{"formula": "Co3GaC", "sg": "Pm-3m", "xc": "DFT-HSE06", "remark": "doubtful: the average over energy may be far from the value at the Fermi level itself, and can even change the other way", "density of states within about 0.2 eV of the Fermi level [states/eV per atom]": 0.230}